Simulation summary

| Crystal | Symmetry | Case | Theory | Remark | Result |
|---|---|---|---|---|---|
| Al2Bi4Sr3(110) surface | C2/c, #15 | half a plane of Sr termination above Bi | r2SCAN+rVV10 | - | surface energy per unit area 0.65 J m-2 |
| w-AlN | - | C_N-Li_Al associate | HSE06 | C_N–Li_Al(+3) can rearrange into a lower defect; C_N–Li_Al can rearrange into a lower defect | spin magnetic moment in the +3 charge state 0 Bohr magnetons |